iron(II) pyrophosphate (Fe2P2O7) (C2/m), +1% [010] uniaxial strain
functional: HSE
longest O–neighbour distance in the first coordination sphere: 1.557 angstrom
average Poisson strain: -0.226 %

Cd3PbS3Se (P4/mmm), constrained to the Cd3HgS3Se lattice
functional: GGA-PBEsol
remark: doubtful
absorption index k at 589 nm: 1.204

ruthenium germanide (RuGe) (Pnma)
functional: GGA-PBEsol
incompressibility: 210 GPa

Li-Mn-Pt compound Li5MnPt6 (Immm), ferromagnetic (001) sheets with alternating magnetization
functional: HSE
total magnetic moment per atom: 0.00 Bohr magnetons per atom

Cd2Hg4S3Se3 (Cm), -2.4% biaxial strain in the (100) plane
functional: N12
volume: 26.8 Å³/atom

Hf-Au compound HfAu4 (I4/mmm)
functional: AM05
calculated VBM–CBM gap: 0.00 eV

cristobalite-type germanium oxide (P4_12_12), -1% [100] uniaxial strain
functional: DD-RSH-CAM
calculated E_g (direct): 8.249 eV
expt.: unstrained GeO2 (rutile, P42/mnm): optical gap 5.35 eV (direct-allowed transition)

V-Mo-Cr compound V3Mo2Cr4 (P-3m1), pressurized to 20 GPa
functional: GGA-PBEsol
calculated VBM–CBM gap: 0.00 eV

BiAsSe3 (R3m)
functional: r2SCAN+D3(BJ)
m_e*: 0.21 m₀

tungsten aluminum oxide (WAlO4) (Cmmm), +0.75% biaxial strain parallel to (001)
functional: MACE-MPA-0 (machine-learned potential)
remark: doubtful: it relaxed to a cell whose proportions differ from the given one's by over 8%
ΔE vs. the undeformed cell: 1.306 meV per atom
average in-plane stress (tensile positive): 2.584 GPa

C36H30N4 (P-1), pressurized to 2 GPa
functional: HSE06+D3(BJ)
softest optical mode frequency at q = 0 (negative if unstable): 61.98 cm^-1

GeSiO4 (Fdd2), +1.5% uniaxial strain along [001]
functional: MS0
m_e*: 0.49 m₀

Li3AgI4 (Pc)
functional: r2SCAN+D3(BJ)-ATM
remark: doubtful: it includes the strain energy of another functional's geometry
ΔH_f: -1.29 eV atom⁻¹

Sr2AuO2I (R-3m)
functional: r²SCAN
volume: 25.0 Å³/atom

HfZrMo4O16 (C2), +1% biaxial strain in the (001) plane
functional: GW (G0W0 from r2SCAN)
calculated E_g (direct): 4.687 eV
optical transition energy (median): 8.601 eV

Ag3SO4F (P-43m)
functional: HSE
lattice parameter along the a axis: 5.046 angstrom
mass density: 5.671 g/cm3
mean nearest-neighbour (NN) spacing: 1.936 angstrom
minimum first-shell coordination distance d_min of F: 2.523 angstrom
longest F–neighbour distance in the first coordination sphere: 2.898 angstrom